First-principles data

polar orthorhombic (Pca21) HfO2 with Ba on 3.12% of the cation sites and Ta on 6.25% of the cation sites (stress-free, one quasi-random Hf29Ta2BaO64 cell, uniform polarization reversal through the tetragonal structure) was studied in LDA (remark: the same calculation in r2SCAN+rVV10 missed its lab check; real films switch at far lower fields), where its intrinsic coercive field from the path's steepest slope (forward) equals 15.7 MV/cm and its intrinsic coercive field from the path's steepest slope (backward) equals 16.1 MV/cm.

Within r²SCAN+rVV10, a top Pd atom (originally bonded to 4 Cl) carrying 2 NMe3 on (110)-oriented α-PdCl₂ (1.55 nm² cell) (remark: a state may be metastable) is found to have a Bader charge of the Pd atom of 0.72 e, a total Bader charge of the ligands of 0.49 e, an outward displacement of the Pd atom of 1.55 Å, a length of the Pd atom's shortest bond to the surface of 2.34 Å and a number of the Pd atom's remaining bonds to the surface of 2.